DFT results

We ran dielectric-dependent r2SCAN hybrid on r2SCAN geometries on Mn on Si's site at the 90° Shockley partial in Si (Fd-3m) (Burgers vector 1/6⟨112⟩, line along ⟨110⟩, glide plane (111), core structure: glide set, with the double-period reconstruction, one defect per 15.4 Å of line) (remark: the same calculation in r2SCAN missed its lab check) and found that its segregation energy from the bulk (charge state 0) to the dislocation core (charge state -1), Fermi level at mid-gap, sign chosen so that positive means attraction is 1.15 eV. When Nb_Si substitutional defect at a 30° Shockley partial with Si core in SiC (F4̄3m, no. 216) (Burgers vector 1/6⟨112⟩, line along ⟨110⟩, glide plane (111), core structure: glide set, with its core atoms paired along the line, one defect per 12.3 Å of line) is calculated with HSE06 on r2SCAN geometries (remark: the same calculation in r2SCAN missed its lab check in Si), the binding energy to the dislocation (positive = attractive) at a Fermi level 0.77 eV above the VBM is 0.71 eV and the binding energy to the dislocation (positive = attractive) at a Fermi level 2.23 eV above the VBM is 1.16 eV. When hydrogen interstitial at the Ga-core Lomer edge dislocation in GaAs (F4̄3m, no. 216) (Burgers vector 1/2⟨110⟩, line along ⟨110⟩, glide plane (001), core structure: 5/7 ring, one defect per 16.0 Å of line) is calculated with HSE06 on r2SCAN geometries (remark: the same calculation in r2SCAN missed its lab check in Si; includes the potential of a charged line, which depends on the cell; the crystal between the cell's cores is strongly sheared), the binding energy to the dislocation (positive = attractive) at a Fermi level 0.28 eV above the VBM is 1.62 eV and the binding energy to the dislocation (positive = attractive) at a Fermi level 0.69 eV above the VBM is 1.62 eV. When Sn on In's site at the In core of the 30° Shockley partial in InP (F-43m) (Burgers vector 1/6⟨112⟩, line along ⟨110⟩, glide plane (111), core structure: glide set, with its core atoms paired along the line, one defect per 16.7 Å of line) is calculated with dielectric-dependent r2SCAN hybrid on r2SCAN geometries (remark: the same calculation in r2SCAN missed its lab check in Si; includes the potential of a charged line, which depends on the cell), the defect–dislocation binding energy for q = +1, positive for attraction is 0.76 eV.